DFT-r2SCAN gives Hf$_{3}$ZrV$_{4}$Ge$_{4}$ (space group I4mm, no. 107) a N(E) within ~0.4 eV of E$_{F}$ of 0.431 states/eV per atom, an ω$_{max}$(Γ) of the simulation cell of 321.1 1/cm and a ΔH$_{mix}$ relative to HfVGe (P4/nmm) and ZrVGe (P4/nmm) of 0.668 meV/atom.